a calculation of masses (PBEsol's bands fitted to HSE06's, with spin-orbit coupling only for holes) gives NaCaIBr2 (Cmcm) (carriers: both) a Nv*K* for holes (HSE06) of 3.5, an assured hole Fermi surface complexity factor (HSE06) of 2.5 and a minimum same-k energy spacing between the topmost valence band and the next near the valence band maximum in HSE06 of 0.00 eV.